Calculations on one N2 molecule in La2Si2O7 (amorphous) (guest in the most stable position of one cell, its centre 1.54 Å from the nearest atom of the empty glass, nearest guest–host pair N–La at 2.73 Å) with rev-vdW-DF2 on r2SCAN+rVV10 geometries (remark: not checked against measurements; a learned potential made the glass; bonds of the glass change) yield a ΔE_sol (free gas → dissolved state, negative if exothermic) of 0.48 eV. With RPBE on r2SCAN geometries, we obtain for N-site Be in TiTaN2 (I41/amd, #141) (ordered phase of the alloy) (remark: not checked against measurements) a solution energy of Be relative to bulk Be and N2 of 3.18 eV. With PBEsol on r2SCAN geometries, we obtain for C-site Be in V2AlC (P63/mmc, #194) (remark: not checked against measurements) a dissolution energy of Be with bulk Be and diamond as reference states of 3.29 eV. Calculations on N-site Pt in Ta2N (P-31m, #162) (lowest of the nonequivalent sites, elemental-reference or zero-vacancy-energy bounds for the rich limits, equilibrium with other compounds disregarded) with r2SCAN (remark: not checked against measurements) yield a heat of solution of bulk platinum at the Ta-rich limit of 4.23 eV and a heat of solution of bulk platinum at the N-rich limit of 7.31 eV. Calculations on an extra V atom in amorphous Ni55W45 (relaxed from the largest voids, mean over sites) with PBEsol on r2SCAN geometries (remark: not checked against measurements; a learned potential made the glass) yield a solution energy with bulk vanadium as the reference state of -0.23 eV and a solution energy at the saddle point of the lowest-barrier hop, relative to bulk V of 2.23 eV. Calculations on Ta on Si's site in TiSi (Pnma) (rich limits set by the pure elements or spontaneous vacancies, ignoring other compounds) with r2SCAN (remark: not checked against measurements) yield a heat of solution of bulk tantalum at the Ti-rich limit of 1.92 eV and a heat of solution of bulk tantalum at the Si-rich limit of 3.53 eV. Calculations on Si-site Na in Mo3Si (Pm-3n, #223) (chemical-potential range limited by precipitation of the pure elements or by vacancies forming spontaneously, without other compounds as competing phases) with PBEsol on r2SCAN geometries (remark: not checked against measurements) yield a heat of solution of bulk sodium at the Mo-rich limit of 3.50 eV and a heat of solution of bulk sodium at the Si-rich limit of 4.98 eV. With PBEsol on r2SCAN geometries, we obtain for Ir on Zr's site in ZrN (Fm-3m) (remark: not checked against measurements) a dissolution energy of Ir with elemental bulk Ir and Zr as reference states of 6.00 eV. Calculations on the Mo interstitial in Ni3Si (Pm-3m, #221) with r2SCAN (remark: not checked against measurements; it pushes an atom of Ni off its site) yield an E_sol(Mo) vs. bulk Mo of 4.98 eV. With PBEsol on r2SCAN geometries, we obtain for Li on Nb's site in Nb (Im-3m) (remark: not checked against measurements) an E_sol(Li) vs. bulk Li of 1.38 eV. Calculations on Ru-site Zn in RuSi (Pm-3m, #221) with r2SCAN (remark: not checked against measurements) yield a dissolution energy of Zn with elemental bulk Zn and Ru as reference states of 3.45 eV. With PBEsol on r2SCAN geometries, we obtain for interstitial V in IrO2 (P42/mnm) (remark: not checked against measurements) an E_sol(V) vs. bulk V of 0.12 eV. With r2SCAN, we obtain for the vanadium interstitial in RhSi (Pnma, #62) (remark: not checked against measurements) an E_sol(V) vs. bulk V of 2.98 eV. With r2SCAN+rVV10 on rescaled r2SCAN geometries, we obtain for fluorine trapped by the nitrogen vacancy in Ta4N3 (I4/mmm, #139) (lowest-energy V_N site, F coordination: 5 Ta + 4 N, incl. E_f(V_N), μ_F from HF with H2 released, μ_N from pure N) (remark: not checked against measurements) a solution energy without ZPE correction of 3.72 eV and a ZPE-corrected solution energy (ZPE from r2SCAN) of 3.67 eV. Calculations on Mo-site Ta in MoN (Pnma, #62) (chemical-potential range limited by precipitation of the pure elements or by vacancies forming spontaneously, without other compounds as competing phases) with optB86b-vdW on r2SCAN geometries (remark: not checked against measurements; the perfect host can distort, which makes this less sure) yield a heat of solution of bulk tantalum at the Mo-rich limit of -1.09 eV and a heat of solution of bulk tantalum at the N-rich limit of -2.17 eV. With PBEsol on r2SCAN geometries, we obtain for sodium interstitial in amorphous W36Si14N50 (starting positions at the largest voids, after relaxation, mean over sites) (remark: not checked against measurements; a learned potential made the glass; the glass settled further at some sites) a solution energy with bulk sodium as the reference state of -1.00 eV. With r2SCAN, we obtain for Hf-site La in HfN (Fm-3m, #225) (remark: not checked against measurements) a dissolution energy of La with elemental bulk La and Hf as reference states of 2.03 eV. With RPBE on r2SCAN geometries, we obtain for Rh on Ru's site in Ru (P63/mmc) (remark: not checked against measurements) an E_sol(Rh) vs. bulk Rh of -0.01 eV. Calculations on Ta-site Cd in Ta2C (P-3m1, #164) (chemical-potential range limited by precipitation of the pure elements or by vacancies forming spontaneously, without other compounds as competing phases) with RPBE on r2SCAN geometries (remark: not checked against measurements) yield a heat of solution of bulk cadmium at the Ta-rich limit of 3.77 eV and a heat of solution of bulk cadmium at the C-rich limit of 2.78 eV. Calculations on one triplet O2 molecule in amorphous TiSi2O6 (at one cell's lowest site, centred 3.2 Å from the nearest atom of the undisturbed glass, closest contact O to Ti 2.95 Å) with r2SCAN on r2SCAN+rVV10 geometries (remark: not checked against measurements; a learned potential made the glass; bonds of the glass change; the search can miss sites where the gas takes an electron or reacts) yield a ΔE_sol (free gas → dissolved state, negative if exothermic) of -0.10 eV. Calculations on Si-site Re in ZrSi2 (Cmcm, #63) (lowest of the nonequivalent sites, elemental-reference or zero-vacancy-energy bounds for the rich limits, equilibrium with other compounds disregarded) with PBEsol on r2SCAN geometries (remark: not checked against measurements) yield a heat of solution of bulk rhenium at the Zr-rich limit of 1.30 eV and a heat of solution of bulk rhenium at the Si-rich limit of 2.44 eV. With optB86b-vdW on r2SCAN geometries, we obtain for Si-site Al in NiSi2 (Fm-3m, #225) (chemical-potential range limited by precipitation of the pure elements or by vacancies forming spontaneously, without other compounds as competing phases) (remark: not checked against measurements) a heat of solution of bulk aluminum at the Ni-rich limit of -1.29 eV and a heat of solution of bulk aluminum at the Si-rich limit of -0.79 eV. Calculations on an extra Sc atom in hydrogenated amorphous silicon nitride (SiN:H) with 20% H (charge 0, mean over cells' lowest sites) with r2SCAN+rVV10 on r2SCAN geometries (remark: not checked against measurements; the glass is a bond-switching model; the guest binds to a flaw of the glass in some cells) yield a solution energy with bulk scandium as the reference state of -1.15 eV and a solution energy referenced to the isolated Sc atom of -5.35 eV. Calculations on chlorine trapped by the titanium vacancy in TiAl (P4/mmm, #123) (Cl coordination: 4 Ti + 4 Al, one Al shifted from Al site to Ti site, includes vacancy creation, reference states: gaseous Cl2 for Cl, pure element for removed Ti) with RPBE on rescaled r2SCAN geometries (remark: not checked against measurements; run without spin, though r2SCAN would give the crystal moments) yield a solution energy without ZPE correction of 1.68 eV and a ZPE-corrected solution energy (ZPE from r2SCAN) of 1.70 eV.